Task: estimate the harmonic transition-state theory on RPBE//rev-vdW-DF2 result for the reaction CH3NCH2* + O* → CH3NCH* + OH* on Mo(321).
Answer: log10 of the forward rate coefficient in s⁻¹ per surface site at 200 °C, for unit coverages of the reactants -3.4, log10 of the forward rate coefficient in s⁻¹ per surface site at 300 °C, for unit coverages of the reactants -0.6, log10 of the forward rate coefficient in s⁻¹ per surface site at 400 °C, for unit coverages of the reactants 1.4 and common logarithm of the rate constant of the back reaction in s⁻¹ per site, at 300 °C and unit coverages 1.1